Simulation summary

r²SCAN+rVV10 predicts that a slab model of the orthorhombic Pca21 Hf0.5Zr0.5O2 (010) surface (free-standing, 6 cation layers) (P ∥ c, alt. Hf/Zr planes, O swapped for 2 F on both sides, 1× per side per 27 Å²) (remark: not checked against measurements; the bare film is only metastable) has an E(products) − E(reactants) per O replaced by 2 F when the clean slab reacts with HF and liberates H2O of -2.735 eV and an ionisation potential shift relative to the clean slab (measured from the bulk valence band maximum, averaged over the two faces) of 1.19 eV.
PBEsol on r²SCAN+rVV10 geometries predicts that the 180° ferroelectric domain wall parallel to (010) in the polar orthorhombic (Pca2_1) phase of Hf0.833Y0.083Nb0.083O2 (tetragonal mode unchanged in sign across the wall, no offset between polar layers, one random occupation of a 216-site cell) (remark: not checked against measurements; a lower form on the path isn't counted) has a domain wall energy of 339 mJ/m².
r²SCAN with a full core hole gives an O atom (neighbours Zn at 1.90 Å (which has 4 O), Zn at 1.98 Å (4 O), Zn at 2.22 Å (4 O), In at 2.32 Å (6 O)) in amorphous In-Zn oxide (In:Zn = 1:2) (defect-free, quenched sample 7, 1 eV broadening, energy scale calibrated to ZnO's measured peak) (remark: such values missed their lab check; a learned potential made the glass) a X-ray absorption onset E_onset at the O K edge (0.25 Mb criterion) of 531.58 eV, a centre of gravity of the oxygen K-edge X-ray absorption spectrum over 528–548 eV of 538.28 eV, an O K-edge XANES peak energy (peak 1 of 3) of 533.5 eV, an energy of the 2nd of 3 peaks in the O K-edge XANES of 537.9 eV and an O K-edge absorption peak energy (3rd of 3 peaks) of 546.4 eV.
DD-r²SCAN gives a Sc dopant on a Hf site next to interstitial Cu (Sc(Hf)–Cu(i)) in monoclinic HfO2 in P21/c (μ_tot(q = +1) = 1 μB, μ_tot(q = 0) = 0 μB) (remark: the host also self-traps holes; such values missed their lab check) a vertical luminescence energy for valence-band hole capture, initial defect charge 0 of 1.71 eV and a vertical valence-band-to-defect transition energy, initial charge +1 of 4.87 eV.